Pd₃Y₂Ca (space group P4/mmm) by r2SCAN => average Ca Bader charge 1.34 e, average Y Bader charge 1.66 e, average Pd Bader charge -1.55 e
AuMgSr₂ (space group R3m) by r2SCAN => mean atoms-in-molecules (AIM) basin volume for Sr 37.4 Å3, mean atoms-in-molecules (AIM) basin volume for Mg 17.9 Å3, mean atoms-in-molecules (AIM) basin volume for Au 57.3 Å3
RuFe₅Ti₆ (space group Immm) by r2SCAN => bulk modulus K 209 GPa
AlInScY (space group F4̄3m) by r2SCAN => ε2 at 0.5 eV excluding the intraband (Drude) term 13, ε2 at 0.75 eV excluding the intraband (Drude) term 16, ε2 at 1 eV excluding the intraband (Drude) term 30, ε2 at 1.25 eV excluding the intraband (Drude) term 40, ε2 at 1.5 eV excluding the intraband (Drude) term 35, ε2 at 2 eV excluding the intraband (Drude) term 26
Fe₂VY (space group P4/mmm) by r2SCAN => mean atoms-in-molecules (AIM) basin volume for Y 16.3 Å3, mean atoms-in-molecules (AIM) basin volume for V 11.6 Å3, mean atoms-in-molecules (AIM) basin volume for Fe 18.8 Å3
Cu₂Ca₃Si₃ (space group Cmcm) by r2SCAN => resistivity–mean free path product along the worst axis 53.7 ×10⁻¹⁶ Ω m²
MnZn₄O₅ (space group P3m1) by r²SCAN+U => mean atoms-in-molecules (AIM) basin volume for Zn 10.6 Å3, mean atoms-in-molecules (AIM) basin volume for Mn 11.6 Å3, mean atoms-in-molecules (AIM) basin volume for O 13.4 Å3
PdNiTe₆ (space group R3̄) by r²SCAN+rVV10 => shear modulus G 25.1 GPa, Young's modulus E 67.3 GPa, ν 0.34, D_calc 7.84 g/cc, bulk modulus (K) 70.3 GPa, universal elastic anisotropy (AU) 0.60
Ta₂Na₂SeS₃ (space group P3m1) by r2SCAN => atomic volume 18.3 Å³ per atom
Ga₃RhLa₂ (space group Fmmm) by r2SCAN => density of states at the Fermi energy 0.67 per eV per atom
Rb2La2IrO7 (space group R-3c) by r2SCAN => size of the La NMR quadrupolar coupling CQ 48.9 MHz, highest La NQR frequency 10.5 MHz
TiMg₂Y₃S₈ (space group R3̄m) by r2SCAN => effective density of states at the valence band edge at 300 K 5e+20 per cm³, energy offset ΔE to the next same-spin valence band 1.42 eV, energy distance to the opposite-spin VBM 1.31 eV
TlBrO4 (space group Pnma) by r²SCAN + SOC => r2SCAN+SOC band gap 3.76 eV
C14 Fe₂Sc (space group P6₃/mmc) by r2SCAN => formation energy per atom -0.15 eV per atom
Mo₄WNb₅ (space group P4/mmm) by r2SCAN => average Nb Bader charge 0.59 e, average W Bader charge -0.72 e, average Mo Bader charge -0.56 e
Mn3CrS6 (space group R-3) by r2SCAN => bulk modulus K 62 GPa